Calculated properties

rutile-phase TiO2 containing 2 Ga in place of Ti and 1 vacant O site per 8 formula units, most stable configuration found, (110)-oriented film, -2% in-plane biaxial strain, Cm symmetry, axes of the ideal rutile cell, a ≤ b by GGA-PBEsol (remark: not checked against measurements; for one orientation of the dopants; undoped rutile TiO2 comes out much too soft; includes local shifts around the defects) -> polar displacement parallel to a averaged over titanium sites 0.064 angstrom, mean Ti polar displacement along the b axis 0.064 angstrom, polar displacement parallel to c averaged over titanium sites 0.078 angstrom
bare W(110), inhibitor layer of N,N-dimethylaniline (bound by PhNMe2 → C8H10N* + ½ H2), 1.48 nm² cell by rev-vdW-DF2//r2SCAN+rVV10 (remark: r2SCAN+rVV10 missed its lab check on layers' densities and losses) -> full-layer coverage, until sites run out or further molecules gain over 2.0 eV less than the first 2.0 molecules per nm²
amorphous oxide with a metal composition of In:Ga:Zn = 2:2:1, O atom (bonded to 2 In and 1 Ga at 1.89 to 2.09 Å), pristine, quenched model 6 by HSE06 on r2SCAN geometries (remark: such values missed their lab check; a learned potential made the glass) -> ¹⁷O NMR quadrupolar coupling parameter C_Q 4.91 MHz
equilibrium [CeF3(H2O)3](aq) + F⁻(aq) ⇌ [CeF4(H2O)2]⁻(aq) + H2O by ωB97M-V/SMD//B3LYP-D4 with no outer waters (remark: this method missed its lab check; the method's mean absolute error on like measurements is 8.1 log units) -> log10 of the complex formation constant at 25 °C 10.9, standard Gibbs free energy of reaction at 25 °C -62.2 kJ mol⁻¹
amorphous InGaZnO4 of low density (4.75 g/cm³), O atom (bonded to 2 In, 1 Ga and 1 Zn at 1.90 to 2.32 Å), defect-free, quenched sample 7 by HSE06 on r2SCAN geometries (remark: such values missed their lab check; a learned potential made the glass) -> ¹⁷O NMR quadrupolar coupling parameter C_Q -2.35 MHz
Si–O bond cleavage in Si(OSiH3)3-OH (a cluster model of SiO2) by F⁻ in aqueous solution, associative attack at 1 molar etchant, with 3 more water molecules included explicitly by B3LYP-D4/C-PCM (remark: this method missed its lab check) -> Gibbs free energy at 25 °C of the upper point relative to the lower point (points taken from the ωB97M-V barrier) 97.8 kJ mol⁻¹
intermediate of the gas-phase silylation Pt(CH3)2(cod) + Si2H6 → Pt(SiH3)(CH3)(cod) + SiH3CH3, singlet, whose only reacting bonds are the old Pt-C and the new Pt-Si; cod: 1,5-cyclooctadiene by ωB97X-D3(BJ) -> silicon–carbon distance for the bond that the reaction forms 2.86 angstrom, Mayer bond order (MBO) of the Si–C bond created during the reaction 0.09
gaseous CoOCl, name: chlorooxocobalt by CCSD(T)//ωB97X-D3(BJ) (remark: not checked against measurements) -> IP_vert 11.36 eV, VEA 2.78 eV, adiabatic EA 2.80 eV, vertical electron detachment energy of the anion 2.89 eV
YClBr + Cl⁻ channel of DEA to gaseous YCl2Br by r2SCAN-D4//ωB97X-D3(BJ) (remark: not checked against measurements) -> thermochemical onset at 0 K 1.76 eV
bare (100) face of TiN, reaction MoF6 → MoF6* (between the inhibitors) at a full inhibitor layer of butylphosphonic acid (bound by BuPO3H2 → PC4H10O3* + ½ H2; 5.6 per nm²), less one molecule per cell,, cell footprint 1.78 nm² by rev-vdW-DF2//r2SCAN+rVV10 (remark: not checked against measurements) -> ΔE_rxn (separated reactants → adsorbed products) -2.25 eV
layered hexagonal (held flat) AlN with In on 33.3% of the cation sites, clamped to the wurtzite phase's (0001) plane at -3% biaxial strain, one quasi-random Al32In16N48 cell by r2SCAN+rVV10 -> effective coordination number of aluminum 3.4, average bond length of Al 1.816 angstrom, effective coordination number of indium 3.3, average bond length of In 2.054 angstrom, effective coordination number of nitrogen 3.1, average bond length of N 1.862 angstrom
amorphous In-Ga-O with In:Ga = 1:1, O atom (bonded to 3 Ga at 1.87 to 2.18 Å), pristine, quenched model 2 by HSE06 on r2SCAN geometries (remark: such values missed their lab check; a learned potential made the glass) -> ¹⁷O NMR quadrupolar coupling parameter C_Q 6.81 MHz
C (Fd-3m), Mg on C's site next to N on C's site, charge +1, C3v symmetry by RPBE at r2SCAN's lattice -> average N–C bond length over 3 bonds to the defect N 1.488 angstrom
W_6 cluster supported on a MoTe2 monolayer, lowest-energy geometry found, no chemical reaction with the support by r2SCAN+rVV10 (remark: this method missed its lab check; an atom lies within the surface; includes the cost of raising sunken adatoms to the surface; rests on an intact structure that is metastable against reacting with the surface; the program warned about an electronic state) -> binding energy per atom relative to isolated adatoms (positive = bound) -0.04 eV, adatom detachment energy (one atom, final state an isolated adatom) 1.35 eV
gaseous MnO3, name: manganese trioxide by PBE0-D3(BJ)//ωB97X-D3(BJ) (remark: not checked against measurements; the double hybrid and the other functionals disagree) -> adiabatic ionisation potential (AIP) for forming the rearranged cation 10.18 eV, vertical electron detachment energy of the anion 3.49 eV
α-quartz SiO2 (P3221), N on O's site, charge +1, spin 1, about C1 symmetry, nucleus: O with 2 Si at 1.59 to 1.63 Å, 2.57 Å from the atom with the most spin by HSE06 hybrid DFT (remark: HSE06, which gave the structure, may spread the hole too far) -> PAW-sphere p spin population of the atom 0.043 electrons
gas-phase reaction [In(iPr)3]2 → 2 In(iPr)3 by PBE0-D3(BJ) (remark: the dimer is a loose pair) -> heat of dissociation at 298 K 43.7 kJ mol⁻¹, entropy of reaction, ΔS_rxn (T = 298 K, P = 1 bar) 251 J/(mol K)
monoclinic HfO2, S-for-O substitution (S_O), charge -1, spin 1/2, on the O site with 3 Hf at a mean 2.08 Å, about C1 symmetry, nucleus: Hf with 7 O at 2.05 to 2.24 Å, 3.49 Å from the atom with the most spin by HSE06 hybrid DFT (remark: hardly checked against measurements for such a metal; the orbital term is left out, and may be large; the isotropic part lacks core polarization) -> isotropic component of the ¹⁷⁷Hf hyperfine tensor 7.07 MHz, ¹⁷⁷Hf anisotropic hyperfine parameter b (A∥ = a + 2b) -0.34 MHz
the reaction Ru(MeCp)2(g) + 24 N2O(g) → Ru(s) + 12 CO2(g) + 7 H2(g) + 24 N2(g) by rev-vdW-DF2 (remark: this method missed its lab check, putting depositions too far uphill) -> reaction energy without zero-point or thermal corrections -53.92 eV, reaction free energy at 200 °C with each gas at 1 bar -68.26 eV, reaction free energy at 300 °C with each gas at 1 bar -70.77 eV, reaction free energy at 400 °C with each gas at 1 bar -73.35 eV
amorphous Si3N4, reaction Si-N + H2 → Si-H + H-N of one molecule with one Si-N bond, at one 1.74 Å bond picked as typical, with the attacked Si bonded to 4 N, and the leaving N to 3 Si at angles of 93° and 145° to the bond by transition-state theory on r2SCAN+rVV10 (remark: not checked against measurements; a learned potential made the glass; other bonds change too; the attacked bond doesn't fully break; no tunnelling or back reaction) -> log10 of the pre-exponential factor in s⁻¹ at 25 °C, including the zero-point contribution 14.0, log10 of the rate constant in s⁻¹ from the pre-reaction complex at 400 °C 4.8, log10(r/s⁻¹) for the per-bond rate r at 400 °C and an equilibrium gas pressure of 1 bar -12.3, log10 of the pre-exponential factor in s⁻¹ at 400 °C, including the zero-point contribution 13.4, log10 of the rate constant in s⁻¹ from the pre-reaction complex at 900 °C 8.2, log10(r/s⁻¹) for the per-bond rate r at 900 °C and an equilibrium gas pressure of 1 bar -4.4
vacuum-separated Hf0.5Zr0.5O2 (001) slab containing 12 cation layers and constructed from the monoclinic structure (space group P21/c), Hf and Zr ordered on alternating planes, unpassivated by r2SCAN on r2SCAN+rVV10 geometries (remark: not checked against measurements) -> surface energy per unit area (mean of both faces) 1.67 J/m^2, total energy relative to the bulk m-phase (P21/c) 231.6 meV per cation, total energy of the corresponding bulk phase relative to the bulk m-phase (P21/c) 0.3 meV per cation, absolute electrostatic potential energy difference between the vacuum regions on either side of the slab 0.29 eV
gaseous Au(N2), name: (dinitrogen)gold by ωB97M-V without VV10//ωB97X-D3(BJ) -> electric dipole moment 0.19 D
amorphous oxide with a metal composition of In:Ga:Zn = 3:2:1, O atom (neighbours Ga at 1.83 Å (which has 4 O), Zn at 2.06 Å (4 O), In at 2.14 Å (5 O), Zn at 2.16 Å (5 O); 2.58 Å from the defect) at an O vacancy (charge +2; the missing O was bonded to 2 In and 1 Ga; nearest metals In at 2.2 Å, Ga at 2.3 Å, In at 2.6 Å, In at 3.0 Å and Ga at 3.4 Å) by HSE06 on r2SCAN geometries (remark: such values missed their lab check; a learned potential made the glass) -> ¹⁷O NMR quadrupolar coupling parameter C_Q 2.70 MHz, EFG asymmetry parameter η 0.61
ZrO2, antipolar o-phase (Pbca), Ge on 6.25% of cation sites, 3.12% of O sites vacant and uncompensated, stress-free, Zr30Ge2O62 SQS supercell, one configuration by r2SCAN meta-GGA (remark: not checked against measurements) -> energy relative to the polar orthorhombic Pca2_1 phase -0.6 meV per formula unit
amorphous Si2N2O with 1.7 NH2, 3.4 OH and 3.4 NH per nm², C atom (in C5HF6O2, which has no bond to the surface; bonded to O and 2 C; one of 2 alike) of reacted hexafluoroacetylacetone (enol) (split into C5HF6O2 (with no bond to the surface) and H (on N)), surface coverage 0.85 nm⁻² by r2SCAN on r2SCAN+rVV10 geometries (remark: one small patch, and a learned potential made the glass; the surface is metastable, as it has a lower form; other products may be lower) -> C Bader charge (ground state) 0.86 e, final-state Bader charge of C, including the core-hole charge -0.28 e, number of electrons gained by the adsorbate on core-hole formation from Bader analysis, which overestimates the charge transfer 0.09
gas-phase reaction GeCl(OH)3 → Ge(OH)3 + Cl by ωB97M-V//PBE0-D3(BJ) -> BDE at 298 K 400.1 kJ mol⁻¹, reaction Gibbs free energy at 298 K and 1 bar 359 kJ mol⁻¹, reaction Gibbs free energy at 500 K and 1 bar 330 kJ mol⁻¹, reaction Gibbs free energy at 700 K and 1 bar 301 kJ mol⁻¹
the reaction CH4* → CH3* + H* on Si-terminated HfSi(210) (axes b < c < a) by RPBE//rev-vdW-DF2 (remark: not checked against measurements) -> ΔE of reaction with adsorbates at infinite separation 0.90 eV
the reaction H2* → 2 H* on Ir(111) precovered with 9.7 O per nm², 1.03 nm² cell by RPBE//rev-vdW-DF2 (remark: the barrier may be too high, as the path starts above the reactants' lowest state; a stray imaginary mode, so a lower structure may lie near; the layer rearranges into a higher form than its reference, and a lower one may exist; the search may have missed a lower arrangement of the layer; DFT didn't follow the whole path) -> barrier height from the adsorbed reactant to the transition state 0.57 eV, transition-state level on the energy profile, with the gas-phase reactant as zero 0.59 eV
W(C2HF6P)(CO)5 crystal (C2HF6P: SMILES FC(F)(F)PC(F)(F)F), molecular crystal, sp. gr. P-1, Z(primitive) = 2 by rev-vdW-DF2 (remark: this method missed its lab check on differences between like compounds) -> zero-point energy change on sublimation -3.6 kJ mol⁻¹
CH3N(CH2)CH2O(a) → CH3N(CH2)CHO(a) + H(a) on the Cu(111) facet by RPBE//rev-vdW-DF2 (remark: not checked against measurements) -> ΔE of reaction with adsorbates at infinite separation -0.36 eV
Ga2O3 (No. 12), β-Ga2O3 structure, b < c < a, β = 104°, uniaxial compression along [100], all other stress components relaxed by GGA-PBEsol -> true stress in compression at 0.8% strain 1.07 GPa, true stress in compression at 2% strain 2.69 GPa, true stress in compression at 4% strain 5.05 GPa, true stress in compression at 6% strain 6.93 GPa, true stress in compression at 6.5% strain 7.17 GPa, true stress in compression at 7% strain 7.39 GPa
vacancy-compensated, anion-doped Pca2₁ ZrO2 with N on 3.12% of anion sites and 1.56% of O sites empty, fully relaxed Zr32O61N2 supercell by HSE06 on r2SCAN+rVV10 geometries (remark: not checked against measurements) -> computed electronic band gap (counting any defect levels) 4.64 eV